First-principles data

## orthorhombic CsRbAg2PdTe3 in Pbcm, (100) facet
RPBE results
remark: on (100), next to Rb and Te
RPBE activation energy for O2* dissociation: 0.88 eV
activation barrier E_a for dissociating gaseous O2 on the surface, calculated with the RPBE functional: 0.41 eV
RPBE energy of O2 fragments coadsorbed on neighboring sites: -2.12 eV
transition-state energy E_TS for dissociative adsorption of O2 with the RPBE functional: 0.41 eV

## epsilon-Cu3Sn in Cmcm, (010) facet
RPBE results
remark: on (010), next to Cu
RPBE activation energy for O2* dissociation: 0.03 eV